First-principles data

a tetragonal Hf<sub>4</sub>NiGa(211) slab (P4/mcc) was studied in the study of adsorption in HSE06+D4 (starting from r²SCAN's structures), where its adsorption energy of CO by HSE06+D4 equals -4.03 eV.
Mg2Si2As3P (C2) (gap: HSE06, wavelength: 589, thickness: 500) was studied in an independent-particle absorption spectrum (r²SCAN, shifted to HSE06's gap), where its theoretical height of the onset of absorption above the band gap equals 0.83 eV, its refractive index at 589 nm equals 3.23 and its birefringence at 589 nm equals 0.078.
Within DFT-r2SCAN, orthorhombic barium cuprate (Cmcm) is found to have a formation energy of -1.84 eV/atom.
Experimentally, Mg3V2O8 (Cmce) has an optical gap of 3.85 eV (fundamental absorption boundary, optical absorption). orthorhombic magnesium orthovanadate (Cmce) was studied in DFT-HSE06, where its theoretical least direct gap equals 4.97 eV.
Within DFT-r2SCAN, triclinic Y<sub>16</sub>Ru<sub>15</sub>SbO<sub>48</sub> (P-1) is found to have a bulk modulus of 202 GPa.
Within the study of doping limits (r²SCAN, against HSE06's band edges), thallium indium disulfide-III is found to have a n-type doping limit below the conduction-band bottom of -0.34 eV and a p-type doping limit above the valence-band top of -0.16 eV.
orthorhombic LaMn<sub>2</sub>B<sub>6</sub> (Immm) was studied in DFT-r2SCAN, where its density equals 5.99 g/cm³, its energy above competing phases equals 30 meV/atom, its cohesive energy equals 5.81 eV/atom and its states at Fermi level equals 0.25 per eV per atom.
hexagonal NdCuIn (P-62m) was studied in DFT-r2SCAN, where its formation energy equals -0.46 eV/atom.